Calculated properties

ordered Sr0.5Ca0.5BrF (Pmma)
functional: HSE06 hybrid DFT
magnetic moment: 0.00 μ_B/atom

Eu2F2P (P-3m1)
functional: r2SCAN meta-GGA
atomic volume: 19.8 Å3/atom

zircon-type praseodymium chromate(V)
functional: r²SCAN linear response, mean field
mean-field T_N from linear-response exchange constants: 41 K

Br4Cl4N3P3 (P1)
functional: r²SCAN+D4
mass per unit volume: 2.59 g/cc
energy relative to competing phases: 59 meV atom⁻¹